cubic perovskite BaFeO$_3$, Sb substituting for Fe, substituted fraction x = 1/7 by LDA → electronic density of states near the Fermi level (within about 0.4 eV) 0.234 states/eV per atom, spin polarisation near the Fermi level -29.72 %, net μ$_{spin}$ per cell 22.39 μ_B, largest atomic spin magnetic moment 2.966 μ_B